compound	method	remark	reaction threshold energy from thermochemistry at 0 K [eV]
gas-phase DEA reaction MoHCl₂ + e⁻ → MoHCl + Cl⁻	r2SCAN-D4//ωB97X-D3(BJ)	not checked against measurements	0.44